DFT results

According to r2SCAN on HSE06 geometries, Ca on Ga's site next to Mn on Ga's site in wurtzite GaN in P63mc (charge -1, spin 2, about Cs symmetry, nucleus: Ga with 4 N at 1.92 to 1.96 Å, 3.21 Å from the atom with the most spin, mean of 2 alike) (remark: the isotropic part lacks core polarization; in a test radical the isotropic part was over 25% off the all-electron value) has a ⁶⁹Ga isotropic hyperfine coupling of 17.6 MHz and an axial hyperfine coupling constant b of ⁶⁹Ga (with A∥ = a + 2b) of 1.05 MHz.
At the DD-PBE0 on HSE06 geometries level, a defect pair of phosphorus-site sulfur and a gallium vacancy in zincblende GaP (charge -1, spin 1/2, about Cs symmetry, nucleus: Ga with 4 P at 2.34 to 2.38 Å, 2.34 Å from the atom with the most spin, mean of 2 alike) (remark: the isotropic part lacks core polarization) shows a ⁶⁹Ga isotropic hyperfine coupling of -29.5 MHz and an axial hyperfine coupling constant b of ⁶⁹Ga (with A∥ = a + 2b) of 1.27 MHz.